DFT results

Mg2Pd7CdB2 (Cmmm), (010) surface, slab: large / BEEF-vdW, on RPBE's structures / adsorption energy ΔE_H calculated with the BEEF-vdW functional: 0.10 eV / ΔE_CO* (BEEF-vdW): -1.06 eV / BEEF-vdW adsorption energy of H relative to that of CO: 1.17 eV
Mn8Sb16O33 (P1) / r2SCAN+U / mass density: 5.31 g/cm3 / E_hull (compound itself excluded from the hull): 26 meV/atom
Cs3IrSn12 (Fm-3) / r2SCAN+rVV10 / weighted surface energy γ̄ (Wulff shape): 0.18 J/m2 / particle flatness (Wulff model): 1 / degree of elongation of the equilibrium particle shape: 1 / sphericity Ψ of the equilibrium particle shape: 0.94 / E_f of a 5 nm nanoparticle: -0.088 eV atom⁻¹
K2GeSe3 (P21/c) / DFT-HSE06 / theoretical band-gap energy: 2.67 eV
Fe14AlSi (P4/mmm) / DFT-r2SCAN / formation energy from the elements: -0.11 eV atom⁻¹
BiFeO4 (Pmc21) / r2SCAN+U / magnetic moment: 0.00 μB per atom
Ca2Ta3N6 (P-31m) / DFT-r2SCAN / magnetic moment: 0.00 μB per atom
Ca2Y2HfSi3O13 (P21/m) / G0W0@r2SCAN / theoretical electronic energy gap Eg in the G0W0 approximation: 7.93 eV
CsAlAs2Se5 (P1) / DFT-r2SCAN / bulk elastic modulus: 13 GPa
Be9Al22Si9As40 (P2) / DFT-HSE06 / theoretical fundamental gap including spin–orbit effects: 0.80 eV / mass density: 3.86 g/cm3 / E_hull (compound itself excluded from the hull): 34 meV/atom
HfVO4 (Cmmm) / DFT-r2SCAN / weighted surface energy γ̄ (Wulff shape): 0.88 J/m2 / surface area fraction of the dominant form on the equilibrium crystal shape: 34 % / particle flatness (Wulff model): 1.06 / degree of elongation of the equilibrium particle shape: 1.52 / E_f of a 5 nm nanoparticle: -3.038 eV atom⁻¹
TeClF5 (P1) / r2SCAN+rVV10 / formation energy from the elements: -1.98 eV atom⁻¹
FeAl (Imma), (103) surface plane / DFT-r2SCAN / vacuum work function: 3.72 eV
ReAu5Bi3Sb3As6 (P-3) / DFT-r2SCAN / theoretical band-gap energy: 0.00 eV
Ba4CaO4 (I4/m) / DFT-r2SCAN / cell volume per atom: 22.7 Å^3/atom
Rh6Pt3Sn (R-3m) / DFT-r2SCAN / magnetic moment: 0.06 μB per atom
GeSi (R-3m) / DFT-HSE06 / theoretical minimum direct energy gap: 1.57 eV / theoretical fundamental gap including spin–orbit effects: 0.94 eV [experiment: Si0.5Ge0.5 (alloy, amorphous): optical gap = 1.43 eV (film, hydrogenated a-Si,Ge:H, about 50 at.% Ge, magnetron sputtered, Tauc plot)]
Sr2CdS3 (Pnma), (210) surface plane / r2SCAN+rVV10 / γ_surf: 0.79 J/m2
Ti3C2N (Immm) / DFT-r2SCAN / mass density: 5.06 g/cm3 / E_hull (compound itself excluded from the hull): -4 meV/atom / total DOS at the Fermi energy: 0.25 per eV per atom
Ni2Pt3Hg2 (Cmmm) / DFT-r2SCAN / mass density: 16.53 g/cm3 / E_hull (compound itself excluded from the hull): 114 meV/atom / E_coh: 3.92 eV atom⁻¹ / total DOS at the Fermi energy: 0.72 per eV per atom
CoOs4Ir4Au (P-3m1) / DFT-r2SCAN / mass density: 20.88 g/cm3 / E_coh: 6.87 eV atom⁻¹ / total DOS at the Fermi energy: 0.736 per eV per atom
K4Nb9O16 (Fmm2) / DFT (LDA) / cell volume per atom: 13.1 Å^3/atom
La3NbO7 (Cmcm) / DFT-HSE06 / theoretical minimum direct energy gap: 4.47 eV
Ag2PbZnS4 (I-4), (100) surface plane / r2SCAN+rVV10 / γ_surf: 0.48 J/m2
Sc2AgZn (Fm-3m) / DFT-r2SCAN / theoretical band-gap energy: 0.00 eV
tetragonal Fe2B / revTPSS / formation energy from the elements: -0.36 eV atom⁻¹ [experiment: formation enthalpy = -71.13 kJ/mol (298 K)]
YZr2Mo4Ge2Si2 (Immm) / DFT-r2SCAN / formation energy from the elements: -0.61 eV atom⁻¹
Ba2TaAs3 (Pnma), no spin / r2SCAN+rVV10 / formation energy from the elements: -1.09 eV atom⁻¹
Ti3Pt2CuInSn2 (Imm2), (001) surface / DFT-r2SCAN (remark: may be polar) / γ_surf: 1.89 J/m2
NaZnSiO2(BO3) (I4) / DFT-r2SCAN / formation energy from the elements: -2.33 eV atom⁻¹
Mg3SnO2(PO4)2 (P21/c) / r2SCAN+rVV10 / magnetic moment: 0.00 μB per atom
CsBe2Al2SbTe4 (C222) / HSE06+D3 / mass density: 4.40 g/cm3 / E_hull (compound itself excluded from the hull): 195 meV/atom